YTaGa6 (I4mm), (100) surface, 8.0 Å film by PET-MAD-S 1.6 (machine-learned potential) (remark: doubtful: the cells may differ in a second way, such as a distortion that only some of them made, so their differences needn't come from the stated change) -> surface energy per unit area 1.21 J/m²
Co3Pd(100) surface (Imm2), 7.7-Å-thick slab by PBEsol -> surface energy per unit area 2.47 J/m²
NaH (Fm-3m), (110) surface, 5.1 Å film by PET-OMat-S (machine-learned potential) -> surface energy per unit area 0.47 J/m²
indium(III) phosphide(110) surface, 6.2-Å-thick slab by WC (remark: doubtful: it includes the strain energy of another functional's geometry) -> surface energy per unit area 0.73 J/m²; vs measured: surface energy 0.86 J/m² (single crystal, (110) face, indentation bend fracture)
MnAu2(001) surface (I4/mmm), 17.4-Å-thick slab by LDA -> surface energy per unit area 2.15 J/m²
PdPtTe2 (R3m), (11-20) surface, 6.0 Å film by PBEsol -> surface energy per unit area 0.61 J/m²
Nb2WMo2(010) surface (Fmm2), 9.1-Å-thick slab by PBE -> surface energy per unit area 2.63 J/m²
MnP-type nickel germanide(110) surface, 8.7-Å-thick slab by PBEsol -> surface energy per unit area 1.79 J/m²